RPA@r2SCAN run on CSiW2 [Imm2, no. 44] finished: energy of mixing from WC and WSi in the P-6m2 structure = 419.2 meV/atom